Calculated properties

r2SCAN meta-GGA predicts that Pt9Si2Sb (P4/mmm) has a states at Fermi level with spin-orbit coupling of 0.41 per eV per atom.
r2SCAN meta-GGA gives RaPtAsO6 (P312) a states at Fermi level with spin-orbit coupling of 0.12 per eV per atom.
r2SCAN meta-GGA predicts that AlTi4Hf (Cmmm) has a states at Fermi level with spin-orbit coupling of 1.20 per eV per atom and a cohesive energy with spin-orbit coupling of 4.84 eV/atom.
r2SCAN meta-GGA predicts that Zn3Au4Cu2 (C2/m) has a states at Fermi level with spin-orbit coupling of 0.27 per eV per atom.